| formula | method | result |
|---|---|---|
| Zr3GeO8(101) (I-42m) on a BaSiN2(010) (Cmce) substrate | r2SCAN+rVV10 with HSE06 band edges | valence-band offset (Zr3GeO8 minus BaSiN2) -3.29 eV; conduction-band offset (Zr3GeO8 minus BaSiN2) -1.71 eV |
| CaF2(110) (Fm-3m) on an AlAs(110) (F-43m) substrate | r2SCAN+rVV10 with HSE06 band edges | valence-band offset (CaF2 minus AlAs) -5.66 eV; conduction-band offset (CaF2 minus AlAs) 1.85 eV |